Calculated properties

- oxygen vacancy with incorporated nitrogen near the interface between amorphous Al₂O₃ and the amorphous InGaZnO₄ beneath it, 2.0 Å deep in a-Al₂O₃, measured from interface 2: r²SCAN (remark: one site in one model; a lower structure may be missing; not checked against measurements) E_b(N) at E_F = E_C of a-InGaZnO₄ (vs. free N atom, E_b > 0 means bound) 2.78 eV
- gallium(III) nitride in P6₃mc, No. 186, (a+c)-type threading dislocation, 1/3⟨11-23⟩(11̄00) slip system, dislocation line along [0001], lowest-energy core configuration found, dipole supercell with cores 17 Å apart: r²SCAN (remark: not checked against measurements) pre-logarithmic factor of the dislocation elastic energy 2.103 eV/Å, excess volume per unit length of dislocation line 0.5 Å³/Å
- AlH₂(N(CH₃)₃)(ads) → AlH(N(CH₃)₃)(ads) + H(ads) on Mo(110): rev-vdW-DF2 (remark: this method puts whole depositions too far uphill) ΔE_r (each adsorbed species calculated separately) -0.19 eV
- indium(III) phosphide in F4̄3m, No. 216, (110) antiphase boundary, laterally shifted from the ideal geometry, n = 2×10²⁰ cm⁻³: PBEsol on r2SCAN geometries (remark: not checked against measurements) fault energy per unit area 380 mJ/m²
- non-crystalline Nb₂O₅, reaction Nb-O + H2O → Nb-OH + H-O of one molecule with one Nb-O bond, at one Nb–O–Nb bridge of 110° chosen for a low-energy transition state and product, scissile bond 1.86 Å, 5 O around the attacked Nb, 2 Nb around the leaving O: rev-vdW-DF2 on r2SCAN+rVV10 geometries (remark: barely checked against measurements; a learned potential made the glass; other bonds change too; probably about 0.2 eV too low, to judge by coupled cluster on molecules; the search is unsure in glasses with a metal; the attacked bond doesn't fully break) activation energy relative to the molecule's lowest-energy state next to the bond 0.67 eV
- Si on Hf's site in a stack of orthorhombic Hf0.5Zr0.5O2 between TiN(111) electrodes with 5.6 more O per nm², 2.0 Å from the electrode's outer plane at interface 1, at a site bonded to 7 O, 6.3×10¹³ per cm²: r²SCAN (remark: one site in one model; the defect moves or rebonds away from this site) number of electrons the electrode gains from the defect, from Bader analysis -0.59, nearest-neighbour distance of the Si atom (Si–O) 1.66 Å, Bader partial charge of Si 0.82 e
- decomposition of Si₃H₈* into SiH₃SiHSiH₃* and H* over Si/Ti-terminated TiSi₂(131) in the C54 phase (lattice constants ordered a < b < c): harmonic transition-state theory on RPBE//rev-vdW-DF2 (remark: it probably has a faster way to split) log10(k_f/s⁻¹) at 200 °C 12.1, log10(k_f/s⁻¹) at 300 °C 12.3, log10(k_f/s⁻¹) at 400 °C 12.5, log10 of the reverse reaction rate per site in s⁻¹ at unit coverages and 300 °C 6.8, log10 γ at 300 °C, γ = reaction probability per gas-surface collision -1.4
- amorphous In-Ga-Zn oxide (In:Ga:Zn = 3:1:1), O atom (bonded to 3 In and 1 Zn; 3.62 Å from the defect) at an O vacancy holding two H (charge +2; as one H on metal and a hydroxyl; the missing O was bonded to 2 In and 2 Zn; nearest metals In at 2.0 Å, Zn at 2.2 Å, In at 2.4 Å, Zn at 2.7 Å and Zn at 3.1 Å): r²SCAN (remark: such values missed their lab check; a learned potential made the glass) ¹⁷O quadrupole coupling constant (C_Q) -2.01 MHz, η_Q 0.54
- boron–fluorine neutral-atom pair in isolation, lowest-lying state found, measured from the free-atom dissociation limit: scalar-relativistic Hartree-Fock (remark: not checked against measurements) interatomic potential at 0.05 Å 9369.0 eV, interatomic potential at 0.07 Å 6011.1 eV, interatomic potential at 0.1 Å 3618.2 eV, interatomic potential at 0.125 Å 2556.2 eV, interatomic potential at 0.15 Å 1880.1 eV, interatomic potential at 0.2 Å 1103.3 eV
- CO⁺ formation by elimination of neutral Mo(C₂H₄) from gas-phase Mo(C₂H₄)(CO)⁺: ωB97M-V//ωB97X-D3(BJ) (remark: not checked against measurements; a ground state's spin is unsure) fragmentation energy at 0 K 9.04 eV
- AlEt3 adsorbed on Si(100)-(2×1), with one OH and one H on each dimer, and every OH on the same side of the row, associative (non-dissociative) adsorption at 0.85 nm⁻²: HSE06-D3//r2SCAN+rVV10 (remark: not checked against measurements; counts from the monomer, though the vapour can be largely dimers) ΔE_ads (negative means binding) -1.46 eV
- iPr-dad adsorbed on Co/Si-terminated CoSi(100) precovered with 15.4 Si per nm², 1.56 nm² cell, iPr-dad: 1,4-diisopropyl-1,4-diazabutadiene: rev-vdW-DF2 (remark: this method missed its lab check on clean surfaces; the surface itself rearranges; an adsorbed state may be short-lived; the layer is metastable) binding energy to the surface (negative if bound) -2.70 eV, change in E_ads with respect to the pristine surface (positive = less strongly bound) 0.09 eV
- Cl⁻ formation from gaseous BCl₂(PH₃) by electron-induced ion-pair dissociation, leaving BCl(PH₃)⁺: B2GP-PLYP-D3(BJ)//ωB97X-D3(BJ) (remark: not checked against measurements) thermochemical threshold at 0 K 7.66 eV
- reaction P(OH)₃(g) + e⁻ → P(OH)₂(g) + OH⁻(g): ωB97M-V//ωB97X-D3(BJ) (remark: not checked against measurements) thermochemical threshold at 0 K 2.82 eV
- gaseous In(SiH3)(CH3)2: ωB97X-D3(BJ) μ_tot 1.06 D
- titanium trialuminide in I4/mmm, No. 139, H in an interstitial position (Hᵢ), a further low-energy site, H surrounded by 3 Al and 2 Ti, offset 1.72 Å from the closest undisplaced Al position: r2SCAN+rVV10 on rescaled r2SCAN geometries (remark: not checked against measurements) energy relative to the most stable r2SCAN site (H with 1 Ti and 4 Al neighbors) excluding zero-point energy 0.21 eV
- CH3CH adsorbed on Si-terminated PtSi(011) (axes b < a < c): rev-vdW-DF2 total net Bader charge summed over the adsorbate atoms -0.72 e, work function shift on adsorption at 1 adsorbate per 1.58 nm² -0.22 eV, top harmonic vibrational frequency of the adsorbed species 3009 1/cm
- clean Si-Co-Si trilayer-terminated CoSi₂(111), surface Co atom (bonded to 7 Si, and to Si of the adsorbate; 0.5 Å below the adsorbate-free surface's top heavy atom) beside reacted SiH4 (split into SiH3 (on Co) and H (on Co and Si)), adsorbed at an areal density of 0.91/nm²: r2SCAN on r2SCAN+rVV10 geometries (remark: other products may be lower) ground-state q_Bader(Co) -1.15 e, Co Bader charge (core-hole state, incl. hole charge) -0.84 e
- a-InGaZnO (In:Ga:Zn = 3:1:2), O atom (bonded to 3 In and 1 Zn at 2.01 to 2.33 Å), pristine structure from quench run 1: HSE06 on r2SCAN geometries (remark: such values missed their lab check; a learned potential made the glass) ¹⁷O quadrupole coupling constant (C_Q) 4.09 MHz
- solid Ce(C5HMe4)3 (C5HMe4 has SMILES Cc1c(C)c(C)[cH-]c1C), R3̄ molecular crystal with 2 formula units in the primitive unit cell: rev-vdW-DF2 (remark: this method missed its lab check on differences between like compounds) Δ_subE_ZPE -3.5 kJ mol⁻¹
- zinc(II) oxide in P6₃mc, No. 186, wurtzite, (101̄0)[1̄21̄0] shear, all other stress components relaxed: r²SCAN initial shear modulus 41 GPa
- RhBi2 in P21/c, r2SCAN structure, axes b < a < c: LAK + Boltzmann transport with a constant mean free path (remark: the same calculation in r2SCAN missed its lab check; so anisotropic that a polycrystal's value can lie far from the mean) low-field ordinary Hall constant at 295 K, averaged over field directions (positive if hole-like) -12.3 ×10⁻¹⁰ m³/C
- B3 aluminium antimonide, Co in an interstitial position (Coᵢ): r2SCAN+rVV10 with HSE06 band edges (remark: a lower state may be missing; spin-orbit coupling matters here, and is left out; less sure for a partly filled d or f shell) (+/0) CTL above the VBM 1.21 eV, donor ionization energy (+/0) 0.55 eV
- bromellite (beryllia), Cl in an interstitial position (Clᵢ): HSE (remark: a lower state may be missing; the guest may have taken a host atom's site; the host's gap may be too narrow; this method missed its lab check) (+/−) CTL above the VBM 4.80 eV, (+/−) CTL below the CBM 4.77 eV